First-principles data

adsorbate-free Mo (110) facet, surface Mo atom (bonded to 10 Mo, and to O of the adsorbate; 0.1 Å above the adsorbate-free surface's top heavy atom; one of 2 alike) beside the adsorbed product of the step MoO2Cl* → MoO2* + Cl* (earlier: MoO2Cl2 dissociates at its bond to Cl), θ = 0.89 nm⁻² / r2SCAN+rVV10 (remark: the product may have lower forms) / smallest bonded Mo–Mo distance 2.62 Å / max. Mo-Mo bond distance 3.21 Å / bond length between surface Mo and adsorbate O 2.22 Å